Crystal & Symmetry & Theory & Result \\
\hline
AgCu2TaSe4 (silver copper tantalum selenide) & P-42m, no. 111 & HSE06 & calculated smallest direct gap 2.97 eV \\
Ge2As3P & Cm, no. 8 & HSE06 & calculated smallest direct gap 1.93 eV; ρ_calc 4.33 g/cm^3; E_hull (compound itself excluded from the hull) 33 meV/atom \\
BaMgHgSb2 (barium magnesium mercury antimonide) & Pnma, no. 62 & HSE06+D3 & calculated smallest direct gap 0.56 eV; ρ_calc 6.76 g/cm^3; E_hull (compound itself excluded from the hull) 38 meV/atom \\
RuN2O2F4 & C2/m, no. 12 & HSE06 & calculated smallest direct gap 0.26 eV \\